DFT results

When an In_Fe center in a sheet of Fe₂Ga₂S₅ (1 in 8) is calculated with TM (remark: not the ground state; doubtful), the work function Φ is 4.3 eV. When monoclinic ordered InTe₀.₂₅Se₀.₃₇₅S₀.₃₇₅ in Cm, No. 8 is calculated with DFT-LDA (remark: doubtful: the gap is so narrow that the bands may be inverted), the average electron effective mass is 0.07 m₀.